amorphous InGaZnO4 of low density (4.75 g/cm³), In atom (bonded to 4 O; 3.39 Å from the defect) at interstitial H (charge -1; as H on metal; nearest metals Zn at 1.7 Å, In at 1.8 Å, Zn at 2.9 Å, In at 3.2 Å and Ga at 3.3 Å) / DFT-r2SCAN (remark: not checked against measurements; a learned potential made the glass; usually not the lowest form at this charge; without the cell's charged background, about 0.2 eV higher per unit of positive charge; with the core hole its sign may differ) / initial-state ΔBE(In 1s) vs. the In mean in the defect-free film: -0.29 eV / initial-state ΔBE(In 1s) vs. the same atom without the defect: -0.21 eV
a shorted capacitor of tetragonal (P42/nmc) HfO2 (100) between Si-ended CoSi2(001) electrodes, 8 cation planes thick, clamped to the polar phase's lattice, pseudocubic indices, fourfold axis in the plane along the polar phase's long axis, fluorite-type CoSi2 strained to fit the film, abrupt single-domain model, planes counted from an interface, mean of both sides / r2SCAN+rVV10 (remark: not checked against measurements; the electrode is strained by up to 5.6%; the film's middle turned polar) / average Bader charge of the cations in cation plane 1: 2.44 e / average Bader charge of the cations in cation plane 2: 2.66 e / average Bader charge of the cations in cation plane 3: 2.66 e / average Bader charge of the cations in cation plane 4: 2.66 e
amorphous In-Ga-Zn oxide (In:Ga:Zn = 3:1:1), Zn atom (bonded to 4 O; 2.45 Å from the defect) at interstitial H (charge +1; as a hydroxyl; nearest metals Zn at 2.4 Å, In at 2.6 Å, Ga at 2.7 Å, In at 3.1 Å and In at 3.1 Å) / DFT-r2SCAN (remark: such values missed their lab check; a learned potential made the glass) / ⁶⁷Zn NQCC (C_Q): -27.4 MHz / EFG tensor asymmetry: 0.74
dissociative electron attachment to gas-phase HfOF<sub>2</sub> yielding O⁻ and HfF<sub>2</sub> / r2SCAN-D4//ωB97X-D3(BJ) (remark: not checked against measurements; the spin-orbit correction may lower a closed shell slightly too much) / thermochemical threshold E<sub>th</sub>(0 K): 5.61 eV
metal-ferroelectric-metal stack of (001)-oriented P4mm BaTiO<sub>3</sub> and Ir(001) electrodes at zero bias, 17 cation planes thick, ending in BaO, fcc Ir strained to fit the film, abrupt single-domain model, planes counted from the interface that the polarization points away from / r2SCAN+rVV10 (remark: not checked against measurements) / out-of-plane component of the cation–anion relative polar displacement for cation layer 7: 0.18 Å / out-of-plane component of the cation–anion relative polar displacement for cation layer 8: 0.18 Å / out-of-plane component of the cation–anion relative polar displacement for cation layer 9: 0.17 Å / out-of-plane component of the cation–anion relative polar displacement for cation layer 10: 0.18 Å / out-of-plane component of the cation–anion relative polar displacement for cation layer 11: 0.18 Å / out-of-plane component of the cation–anion relative polar displacement for cation layer 12: 0.18 Å
layered hexagonal (held flat) Ga0.75Sc0.25N with Al on 33.3% of the cation sites, stress-free, one quasi-random Ga20Al16Sc12N48 cell / HSE06 on r2SCAN+rVV10 geometries (remark: this method missed its lab check) / calculated band gap (counting any defect levels): 3.27 eV
SiH<sub>3</sub>Cl_ads → SiH<sub>2</sub>Cl_ads + H_ads on silicon-terminated tetragonal WSi<sub>2</sub>(112) / optB88-vdW//rev-vdW-DF2 (remark: not checked against measurements) / reaction energy for separately adsorbed reactants and products: -1.16 eV
corundum (Al<sub>2</sub>O<sub>3</sub>), point defect Ga<sub>Al</sub>, charge +1, spin 1/2, about C1 symmetry, nucleus: Al with 6 O at 1.85 to 1.97 Å, 3.33 Å from the atom with the most spin / DD-PBE0 on HSE06 geometries (remark: the sign means little, as η is near 1) / aluminum-27 nuclear quadrupole coupling eQV_zz/h: 2.12 MHz
amorphous Si3N4, reaction Si-N + NH3 → Si-NH2 + H-N of one molecule with one Si-N bond, lowest found in a search over such bonds / r2SCAN+rVV10 (remark: this method missed its lab check on reaction energies; a learned potential made the glass; the attacked bond doesn't fully break) / E(product) − E(empty glass) − E(free molecule): -0.29 eV
wurtzite GaN (P63mc), Ge on Ga's site next to a vacancy of N, in its lowest form at each charge / DFT-r2SCAN (remark: the pair may not be bound; not checked against measurements) / relaxation volume ΔV<sub>rel</sub> of the +2 charge state, Fermi energy at the valence band edge: 1.8 Å^3 / Ω<sub>rel</sub> for q = +2 with E<sub>F</sub> at the conduction-band minimum: 13.2 Å^3 / linear strain dependence of the formation energy under in-plane biaxial tension on (001), defect charge +2, Fermi level pinned at the valence band edge: -80 meV/% / rate of change of the formation energy with uniaxial-stress tensile strain along [100], q = +2, Fermi energy at the valence band edge, lowest value over orientations: -34 meV/% / strain coefficient of the formation energy (tension positive) for uniaxial loading along [100] with free lateral relaxation, most positive over orientations, charge +2, Fermi level at E<sub>V</sub>: -23 meV/%
cyclo[C(CHCH)CHCHCHCH]* → cyclo[C(CHCH)CCHCHCH]* + H* on Rh(211) / harmonic transition-state theory on rev-vdW-DF2 (remark: this method missed its lab check on barriers) / log10 of the forward rate constant in s⁻¹ at 200 °C: 9.0 / log10 of the forward rate constant in s⁻¹ at 300 °C: 9.8 / log10 of the forward rate constant in s⁻¹ at 400 °C: 10.3 / log10 of the reverse rate constant in s⁻¹ at 300 °C, per site at unit coverages: 7.2
wz-AlN with a cation-site Y concentration of 8.33%, (0001) film, biaxial strain ε = -3%, one quasi-random cation arrangement in an Al<sub>44</sub>Y<sub>4</sub>N<sub>48</sub> cell / HSE06 on r2SCAN+rVV10 geometries (remark: this method missed its lab check) / calculated band gap (counting any defect levels): 5.16 eV
SiOCH model surface of methylated a-SiO<sub>2</sub> (2.8 Si-CH<sub>3</sub>/nm², 1.4 OH/nm²), reaction O-[C3H9Si]* + AlCl3 → O-AlCl2* + [C3H9Si]Cl at a full inhibitor layer of (dimethylamino)trimethylsilane (bound by SiMe3(NMe2) + H* → SiC3H9* + C2H7N; 0.7 per nm²), 1.45 nm² surface unit cell / HSE06-D3(BJ)//r2SCAN+rVV10 (remark: not checked against measurements; one patch of a glass that a learned potential made; the slab may have a lower form) / TS energy relative to separated reactants: 0.12 eV / activation energy E<sub>a</sub> referenced to the adsorbed state: 1.37 eV / ΔE, separated reactants → adsorbed products: -1.13 eV / overall reaction energy, separated reactants to separated products: 0.06 eV
aqueous cleavage of the Si-O bond of Si(CH3)-O at a corner of the cage Si4O6, whose other corners bear H (a cluster model of a low-k organosilicate) by water (helped by H3PO4), explicit solvation by 3 further H2O, 1 mol dm⁻³ etchant, associative mechanism as an alternative to the lowest route found / ωB97M-V/SMD//B3LYP-D4 (remark: this method missed its lab check) / Gibbs energy of activation at 25 °C taken as the largest increase from the reactants or any preceding minimum: 77.0 kJ/mol
gas-phase dissociative ionization e⁻ + α-terpinene → C9H13⁺ (SMILES C[CH]C1=CC=C(C)CC1) + CH3 + 2 e⁻, parent molecule: 1-isopropyl-4-methyl-1,3-cyclohexadiene / PBE0-D3(BJ)//ωB97X-D3(BJ) / thermochemical threshold E<sub>th</sub>(0 K): 8.92 eV
wurtzite Al<sub>0.75</sub>Sc<sub>0.25</sub>N doped with O (6.25% of anion sites), charge-compensated by cation vacancies (2.08% of cation sites), (0001) film, biaxial strain ε = 0%, one quasi-random cation arrangement in an Al<sub>35</sub>Sc<sub>12</sub>N<sub>45</sub>O<sub>3</sub> cell / DFT-PBEsol (remark: not checked against measurements) / static dielectric constant perpendicular to c at fixed strain: 9.38 / low-frequency dielectric constant for E ∥ c, clamped cell: 12.33
the reaction NiCp2* → Ni(cyclo[CCHCHCHCH])(Cp)* + H* on Ni/Si-terminated NiSi(111) precovered with 2.6 H per nm², 1.54 nm² cell / optB88-vdW//rev-vdW-DF2 (remark: the same calculation in rev-vdW-DF2 missed its lab check on clean surfaces' barriers; any barrier to entering the layer is left out) / apparent activation energy relative to the gas-phase reactant: -0.55 eV
orthorhombic RhSi (No. 62), N trapped at a vacancy of Rh, N coordination: 3 Si + 1 Rh / PBEsol on rescaled r2SCAN geometries (remark: not checked against measurements) / interstitial N–vacancy binding energy without zero-point correction (positive = attractive): 2.08 eV / vacancy trap binding energy for the nitrogen interstitial (attraction positive, r2SCAN ZPVE included): 2.09 eV
F⁻ formation from gaseous CF<sub>2</sub>BrCF<sub>2</sub>Br by electron-induced ion-pair dissociation, leaving CF<sub>2</sub>BrCFBr⁺, parent molecule: 1,2-dibromotetrafluoroethane / r2SCAN-D4//ωB97X-D3(BJ) (remark: not checked against measurements) / thermochemical threshold E<sub>th</sub>(0 K): 9.89 eV
ion-pair dissociation channel e⁻ + Co<sub>2</sub>(CO)<sub>8</sub> → Co(CO)<sub>4</sub>⁻ + Co(CO)<sub>4</sub>⁺ + e⁻ (gas phase) / ωB97M-V//ωB97X-D3(BJ) (remark: not checked against measurements; a ground state's spin is unsure) / thermochemical threshold E<sub>th</sub>(0 K): 5.32 eV
the gas-phase dissociation GaCpCl2 → GaCl2 + Cp / PBE0-D3(BJ)//ωB97X-D3(BJ) (remark: not checked against measurements) / bond dissociation energy at 0 K: 2.58 eV
antipolar orthorhombic (Pbca) Hf0.5Zr0.5O2 with Sn on 37.5% of the cation sites, stress-free, one quasi-random Sn12Hf10Zr10O64 cell / DFT (LDA) (remark: not checked against measurements; the monoclinic phase is strongly distorted) / total energy relative to monoclinic: 26.5 meV per formula unit
Ag at the fcc Cu Σ7 (321)[-111] symmetric tilt GB, solute concentration at the boundary of 1 atom/0.96 nm² / DFT-r2SCAN (remark: only its sign was checked against measurements) / ΔW<sub>sep</sub> per solute atom (Rice-Wang), solute at the most stable site of either fracture surface, negative for embrittlement: -0.28 eV / work of separation with solute minus that without, per area (solute at the most stable site of either fracture surface): -0.05 J m-2
amorphous indium gallium oxide with an atomic In:Ga ratio of 3:1, In atom (with a share of the trapped electrons; neighbours O at 2.17, 2.25, 2.26, 2.28 and 2.42 Å; nearest metal In at 3.11 Å; 3.41 Å from the defect) at interstitial H (charge -1; as a hydroxyl; nearest metals In at 2.5 Å, In at 2.5 Å, In at 2.8 Å, In at 3.0 Å and In at 3.1 Å) / DFT-r2SCAN (remark: such values missed their lab check, which had only other elements; a learned potential made the glass; it may ionize in a larger cell; metals trap two of the electrons, and in HSE06 such forms are almost never as stable as charge +1; includes a lasting rearrangement of the glass) / ¹¹⁵In quadrupolar coupling constant C_Q: -167 MHz / EFG tensor asymmetry: 0.78
aqueous equilibrium [Sc(H2O)7]³⁺ + F⁻ ⇌ [ScF(H2O)5]²⁺ + 2 H2O / ωB97M-V/SMD//B3LYP-D4 with 12 explicit outer waters plus a DLPNO-CCSD(T) correction found without them (remark: the same calculation in ωB97M-V/SMD missed its lab check; the method's mean absolute error on like measurements is 2.3 log units) / log stability constant (log₁₀ K) at 25 °C: 7.4
aqueous Si-Ge oxidation by CH3CO3H (SiGe cluster model: SiH<sub>2</sub>F-GeH<sub>3</sub>), reactants plus 3 explicit H2O, etchant conc. 1 M, multistep oxidative route / r2SCAN-D4/SMD//B3LYP-D4 (remark: this method missed its lab check) / ΔG of the reactant complex vs. separated reactants (25 °C): 24.6 kJ/mol / G(adduct intermediate) − G(separated reactants) at 25 °C: 30.4 kJ/mol / Gibbs energy of the second transition state relative to the separated reactants (Si-O forms, Ge-O forms, Si-Ge breaks and O-O breaks, 25 °C): 27.1 kJ/mol / ΔG of the product complex vs. separated reactants (25 °C): -433.3 kJ/mol
gaseous IrH2⁻, singlet, anion of: iridium dihydride / ωB97X-D3(BJ) (remark: a ground state's spin is unsure) / distance from central Ir to ligand H: 1.553 Å / θ(H–Ir–H): 92 °
Ta((CH3)3CN)(N(CH3)2)2 adsorbed on Al-terminated Al3Ta(110) / RPBE//rev-vdW-DF2 (remark: the same calculation in rev-vdW-DF2 missed its lab check) / E<sub>form</sub> using solid Ta and CH<sub>4</sub>, NH<sub>3</sub> and H<sub>2</sub> gases as references: 7.50 eV
gas-phase dissociative ionization e⁻ + AlH2(NHMe) → AlH(NHMe) + H⁺ + 2 e⁻ / r2SCAN-D4//ωB97X-D3(BJ) (remark: not checked against measurements) / thermochemical threshold E<sub>th</sub>(0 K): 17.07 eV
monoclinic HfZrO<sub>4</sub> (No. 4), point defect Cr<sub>Hf</sub>, atomically ordered alloy / DFT-HSE06 (remark: this method missed its lab check on levels) / zero-phonon line (ZPL) for electron capture at q = 0: 4.09 eV / reorganisation energy λ for electron capture by a centre of charge 0: 1.31 eV / avg. phonon energy (e⁻ capture at q = 0): 75 meV / S (Huang–Rhys, lower bound) for e⁻ capture at q = 0: 17.4 / classical NMP barrier (e⁻ capture, initial charge state 0): 1.48 eV / photoluminescence peak energy for radiative recombination of a conduction-band electron with the defect in charge state 0: 2.78 eV
cristobalite-like GeSe2 (I-42d), In on Ge's site / r2SCAN+rVV10 / Bader charge on In for defect charge state q = -1: 1.11 e
N-covered Ir(111) at a coverage of 1.3 N atoms/nm², starting from the clean surface, reaction 1/2 N2(g) → N(surface), surface unit cell of 0.76 nm² / RPBE//r2SCAN+rVV10 (remark: r2SCAN+rVV10 missed its lab check) / average reaction energy from zero to this coverage: 0.16 eV